DFT results

compound, symmetry, system, measured, theory, remark, result
YInN₂, "R3̄m, no. 166", "neutral vacancy on the yttrium sublattice (VY), 28-atom simulation cell, with respect to the elemental phases", -, MACE-MPA-0 (machine-learned potential), -, formation enthalpy 5.12 eV
6H-ZnS, -, "(101̄0) surface, slab thickness = 10.8 Å", -, DFT-LDA, -, mean NN distance 2.218 Å; distance between the top and bottom atomic planes of the slab 10.23 Å; min. internuclear distance 2.067 Å
Ti₃N₂, "R3̄c, no. 167", -, -, DFT (PBEsol), -, mean atomic volume 11.0 Å3/atom
SnGe₂S₅O, "P1, no. 1", -, -, DFT (PBE), -, "energy of mixing ΔE_mix (reference states: SnGe₂O₆ and SnGe₂S₆, both in space group C2) 13.88 meV/atom"
cinnabar-type HgSe, -, "(101̄0) surface, slab thickness = 9.8 Å", bulk HgSe (F-43m): band gap = 0.0 eV (zero-gap material), r2SCAN+rVV10, -, calculated band gap 1.49 eV
CuAu-type NiPt, -, "(101) surface, slab thickness = 13.0 Å", -, CHGNet 0.3.0 (machine-learned potential), -, E_surf 1.24 J/m2
In₃GaO₆, "R3, no. 146", "germanium replacing gallium (GeGa), 1/4 substitution", -, DFT (PBE), -, a-axis length 5.468 Å; c-axis length 14.47 Å; average nearest-neighbor distance at the 6-coordinate dopant site 1.980 Å; ΔV/V (per-atom volumes) 0.713 %
Sr₂HfTiO₆, "I4/m, no. 87", -, -, MACE-MPA-0 (machine-learned potential), -, frequency of the lowest Γ-point optical mode (negative values denote imaginary frequencies) -39.76 cm-1
chalcopyrite Ga₂PAs, "I4̄2d, no. 122", "(110) surface, slab thickness = 13.7 Å", -, PET-OMat-S (machine-learned potential), -, E_surf 0.63 J/m2
Heusler VMn2Al, Fm-3m, "(110) surface, 6.1 Å film", -, DFT (PBE), doubtful, calculated band gap 0.00 eV
Cs₂PdHgI₃Cl₃, "Fmm2, no. 42", -, -, DFT (PBE), -, electron effective mass m* 1.13 m0
Ru₉Rh, "P6̄m2, no. 187", -, -, DFT (PBEsol), -, DOS near EF (about ±0.4 eV) 0.846 states/eV per atom